When the (001) facet of Ti-W compound Ti$_{4}$W [P2$_{1}$/m, monoclinic] (20.7 Å thick film) is calculated with DFT-HSE06, the average DOS within approximately ±0.2 eV of the Fermi level is 0.750 states/eV per atom.
We ran DFT-PBEsol on the lanthanum aluminum germanide La$_{3}$Al$_{4}$Ge$_{2}$ [C2/m, monoclinic] and found that its average DOS within approximately ±0.2 eV of the Fermi level is 0.375 states/eV per atom, its G$_{H}$ is 55.53 GPa, its Hill-averaged Young's modulus is 133.2 GPa, its VRH Poisson's ratio is 0.200, its longitudinal wave velocity of the polycrystalline aggregate is 5.293 km s⁻¹ and its transverse elastic wave velocity in the polycrystal is 3.243 km s⁻¹.
When a (0001)-cut slab of Cu-Sn compound Cu$_{3}$Sn (roughly 8 Å in thickness, outermost Sn sites occupied by Sb) is calculated with DFT (LDA), the average DOS within approximately ±0.2 eV of the Fermi level is 0.374 states/eV per atom.
When the (11-20) facet of Pt-Ag compound Pt$_{3}$Ag [R-3m, rhombohedral] (8.3 Å thick film) is calculated with v2-sregTM, the average DOS within approximately ±0.2 eV of the Fermi level is 1.428 states/eV per atom.
When the hafnium platinum aluminum germanide Hf$_{3}$PtAl$_{3}$Ge$_{2}$ [P-62m, hexagonal] is calculated with HSE12s, the average DOS within approximately ±0.2 eV of the Fermi level is 0.512 states/eV per atom.
When the (100) facet of copper indium selenide Cu$_{3}$InSe$_{4}$ [I-42m, tetragonal] (8.4 Å thick film) is calculated with DFT-HSE06, the average DOS within approximately ±0.2 eV of the Fermi level is 0.411 states/eV per atom.
When the (0001) facet of Pt-Pd compound Pt$_{3}$Pd [P6$_{3}$/mmc, hexagonal] (9.3 Å thick film) is calculated with DFT-HSE06 (remark: doubtful), the average DOS within approximately ±0.2 eV of the Fermi level is 0.973 states/eV per atom.
When the (010) facet of Ti-Nb-Ni compound TiNbNi [Ima2, orthorhombic] (12.1 Å thick film) is calculated with optB86b-vdW, the average DOS within approximately ±0.2 eV of the Fermi level is 1.192 states/eV per atom.
When the (11-20) facet of gold tin antimonide AuSn$_{2}$Sb [R3m, rhombohedral] (4.1 Å thick film) is calculated with r2SCAN+rVV10, the average DOS within approximately ±0.2 eV of the Fermi level is 0.426 states/eV per atom.
When the (100) facet of ZrHfCN [I-4m2, tetragonal] (6.9 Å thick film) is calculated with DFT-HSE06 (remark: doubtful), the average DOS within approximately ±0.2 eV of the Fermi level is 0.230 states/eV per atom.
We ran DFT-PBEsol on the (110) facet of Zr-Pt-In compound ZrPtIn [F-43m, cubic] (6.7 Å thick film) and found that its average DOS within approximately ±0.2 eV of the Fermi level is 1.287 states/eV per atom.
We ran DFT-PBEsol on a (001)-cut slab of lithium ytterbium oxide LiYbO$_{2}$ (roughly 7 Å in thickness, outermost Yb sites occupied by Er) and found that its average DOS within approximately ±0.2 eV of the Fermi level is 0.887 states/eV per atom, its spin polarization around the Fermi energy is -99.89 % and its max. atomic spin moment m$_{s}$ is 2.866 μB.
We ran DFT-r2SCAN on the (110) facet of Hf-Ti-Cu compound HfTiCu [I4mm, tetragonal] (4.3 Å thick film) and found that its average DOS within approximately ±0.2 eV of the Fermi level is 1.536 states/eV per atom.
We ran DFT-r2SCAN on Cu8Sn [I4/mmm] (remark: doubtful) and found that its average DOS within approximately ±0.2 eV of the Fermi level is 0.261 states/eV per atom.
We ran DFT-r2SCAN on the (100) facet of Ni-Al compound Ni$_{5}$Al$_{3}$ [Pbam, orthorhombic] (12.4 Å thick film) and found that its average DOS within approximately ±0.2 eV of the Fermi level is 0.509 states/eV per atom.
We ran DFT-r2SCAN on the (001) surface of CuIn4 [P4/nbm] (11.5 Å film) and found that its average DOS within approximately ±0.2 eV of the Fermi level is 0.503 states/eV per atom.